Computed values

The point defect Bi_Te (site 4 of 4) in SeTeW (P3m1) (25% Bi-doped) was studied in PBE+D3(BJ), where its calculated highest occupied to lowest unoccupied eigenvalue gap equals 0.000 eV. A sheet of SSb2SeTe (R3m) (2-layer slab) was studied in PBE+D3(BJ), where its mean NN distance equals 2.826 Å, its vertical height h between the lowest and highest atoms equals 16.49 Å and its average spacing between adjacent layers equals 9.450 Å. Within DFT (PBEsol), the (11-20) surface plane of hafnium monosilicide (P63/mmc) (3.7 Å thick film) (remark: doubtful: it includes the strain energy of another functional's geometry) is found to have a surface energy of 1.6 J m-2. The (101) surface plane of Ba2Mg (I4/mcm) (8.4 Å thick film) was studied in DFT (PBEsol), where its surface energy equals 0.4 J m-2.